Computed values

Ru2Al3 (I4/mmm), Ni migration by the vacancy mechanism, on Ru's site, paired with a vacancy of Ru by r2SCAN meta-GGA (remark: not checked against measurements) -> solute–vacancy binding energy (positive = attractive) 0.23 eV
beta-Si₃N₄ (#176), selenium replacing nitrogen, charge +2, spin 1/2, on the N site with 3 Si at a mean 1.73 Å, about C3h symmetry, nucleus: Si with 4 N at 1.72 to 1.78 Å, 3.39 Å from the atom with the most spin, mean of 6 alike by DD-PBE0 on HSE06 geometries (remark: the isotropic part lacks core polarization) -> A_iso(²⁹Si) 6.35 MHz, anisotropic part b of the silicon-29 hyperfine interaction (where A∥ = a + 2b) -0.46 MHz
ZnEt2 adsorbed on GaAs(100)-(2×2), ending in As-S pairs, coverage 0.78 per nm², intact by RPBE-D3//r2SCAN+rVV10 (remark: not checked against measurements; at best metastable, as a reacted form is lower in r2SCAN+rVV10) -> binding energy to the surface (negative if bound) -0.82 eV
a bilayer of ZrSSe (Se-Zr-S from the bottom) on HfSe2 in AbC BcA stacking, sites lettered from the bottom, anions in capitals, strained to a common lattice by r2SCAN+rVV10 (remark: not checked against measurements) -> ΔE relative to AbC AbC stacking 24.61 meV per unit cell, interlayer separation measured between the facing planes of atoms 3.259 angstrom, potential step ΔV (upper minus lower vacuum) 54.4 mV, frequency of the shearing vibration between rigid layers 10.6 cm^-1, layer-breathing phonon frequency with the layers treated as rigid 29.6 cm^-1, net number of electrons transferred per unit area from the lower layer to the upper layer 0.62 ×10¹² cm⁻²
reaction Ru(hfac)2(CO)2(g) + 6 HCOOH(g) → Ru(s) + 18 CO(g) + H2(g) + 12 HF(g), hfac: hexafluoroacetylacetonate by ωB97M-V with measured sublimation enthalpies (remark: this method missed its lab check) -> ΔHr at 298 K 6.79 eV
amorphous In-Ga-Zn oxide (In:Ga:Zn = 4:1:1), O atom (bonded to 3 In at 2.03 to 2.13 Å) (the higher in coupling of 2 such), defect-free, quenched sample 7 by r2SCAN with semicore states (remark: such values missed their lab check; a learned potential made the glass) -> C_Q(¹⁷O) 5.83 MHz
NbN (#187), diffusion of interstitial oxygen, in the fastest direction, along [001] by r2SCAN+rVV10 + harmonic transition-state theory on rescaled r2SCAN geometries and vibrations (remark: not checked against measurements; a lower path may have been missed; most of the impurity would be trapped at vacancies, so a measured diffusivity would be lower) -> base-10 logarithm of the diffusivity D (m²/s) at 100 °C -51.5, base-10 logarithm of the diffusivity D (m²/s) at 400 °C -31.2, base-10 logarithm of the diffusivity D (m²/s) at 800 °C -21.8, apparent activation energy of the diffusion coefficient at 400 °C 3.38 eV, log10 of the diffusion pre-exponential factor D0 (m²/s) at 400 °C -5.9
bare α-Al2O3(1-102), ordered monolayer of the phosphonic acid C10H6F17O3P (R-PO(OH)2 → RPO3H* + H*, R = 1H,1H,2H,2H-perfluorodecyl, H* on a surface anion) by optB88-vdW on rev-vdW-DF2 geometries (remark: this kind of calculation missed its lab check; at one density or more, protons moved, so the layer isn't quite the equation's product) -> grafting density giving the lowest per-molecule energy (of 2.05, 2.74 and 3.08) 3.08 molecules/nm²
hydroxylated monoclinic ZrO2(-111), with 4.5 bridging OH per nm², F atom (bonded to Si; accepting an H bond from O) of intact adsorbed SiF4, coverage 0.75 per nm² by r2SCAN ΔSCF on r2SCAN+rVV10 geometries (remark: not checked against measurements; a bond of the surface opens) -> F 1s binding energy shift relative to F bonded to Si in gas-phase SiF₄ -4.51 eV, initial-state term of ΔEB(F 1s) relative to F attached to Si in SiF₄ gas -2.55 eV, final-state contribution to the F 1s core-level shift relative to F bonded to Si in gas-phase SiF₄ -1.96 eV
gas-phase ligand exchange Rh(acac)(cod) + AlCl3 → Rh(cod)Cl + Al(acac)Cl2, acac: acetylacetonate, cod: 1,5-cyclooctadiene by r2SCAN-D4//ωB97X-D3(BJ) (remark: not checked against measurements) -> enthalpy change from reactants to products at 298 K -84.2 kJ mol⁻¹
unmodified copper (110), ordered monolayer of the phosphonic acid C18H39O3P (R-PO(OH)2 → RPO3H* + ½ H2, R = octadecyl), 3.72 molecules per nm², 1 per cell by BEEF-vdW on rev-vdW-DF2 geometries (remark: not checked against measurements) -> φ (uncoated substrate) 4.65 eV
H interstitial in amorphous In-Al-Zn-O (In:Al:Zn = 3:1:2) by HSE06 hybrid DFT (remark: a learned potential made the glass; not checked against measurements; the RPA puts such levels lower in energy) -> standard deviation across samples of the (+1/-1) charge transition level, using the most stable site for each charge state (hydride only for charge -1) 0.07 eV